Simulation summary

| formula | case | method | remark | result |
|---|---|---|---|---|
| OH(ads) → H(ads) + O(ads) on Ru(0001) with 7.9 O atoms per nm² preadsorbed | 1.02 nm² surface supercell | RPBE//rev-vdW-DF2 | - | activation barrier from the adsorbed reactant 1.35 eV; reverse activation barrier from the separately adsorbed products 1.23 eV; energy of the transition state less that on the clean surface, both relative to the gas 0.92 eV |
| reaction chain-C6* → CCCCC* + C* on Al-terminated γ-TiAl(110) | chain-C6: a chain of bare carbon atoms | r2SCAN+rVV10//rev-vdW-DF2 | the same calculation in rev-vdW-DF2 missed its lab check; the surface itself rearranges; a much lower path may exist; the slab's lower magnetic state isn't used | activation barrier from the adsorbed reactant 1.57 eV |